Calculated properties

C4 N2 Nb3 Ta3 (space group C2, no. 5) by GGA-PBE -> avg. distance from N to its 5 NNs 2.180 angstrom, avg. distance from C to its 5 NNs 2.181 angstrom
C5 N1 Nb3 Ta3 (space group C2, no. 5) by GGA-PBE -> avg. distance from N to its 5 NNs 2.167 angstrom, avg. distance from C to its 5 NNs 2.193 angstrom